Simulation summary

At the Stillinger-Weber (force field) level, ordered Cd₀.₂₅Zn₀.₇₅S (P3m1, #156) (-2.4% [11̄00] uniaxial strain) shows an energy relative to the unstrained cell of 3.236 meV/atom and a uniaxial stress, positive in tension of -1.921 GPa.